Pd adatom on Rh(110) by DFT (PBEsol) => closest Rh separation at the energetically most favourable adsorption site 2.59 Å, perpendicular height over the clean surface's highest atom, in the most favorable site 1.33 Å, Bader charge at the preferred adsorption site -0.12 e, adatom local spin magnetic moment, magnitude, by Hirshfeld analysis at the energetically most favorable site 0.00 μ_B